compound & symmetry & case & method & remark & result \\
\hline
trigonal Si$_3$CGe$_2$ & No. 156 & neutral vacancy on the Si sublattice (next to 1 C), simulation box of 24 atoms & DFT (PBEsol) & - & largest atomic shift in the host crystal 0.390 angstrom \\
trigonal Ni$_9$Al$_2$Ge & No. 164 & - & SevenNet-l3i5 (machine-learned potential) & without LO-TO splitting & maximum zone-center phonon frequency (no LO-TO splitting) 312 cm-1 \\
NaBiSe2 & Fd-3m & - & revPBE+D3(BJ) & doubtful: it includes the strain energy of another functional's geometry & ΔE$_f$ -0.77 eV/atom \\
hexagonal ordered Hf$_{0.5}$Zr$_{0.5}$N & No. 187 & O on the N site, 5.56% O-doped, under -1.2% (0001) epitaxial strain & DFT (PBEsol) & - & unit-cell parameter a 3.104 angstrom; lattice parameter c 5.452 angstrom; average distance from the dopant site to its 6 nearest neighbors 2.284 angstrom; per-atom volume change ΔV/V$_0$ 0.107 % \\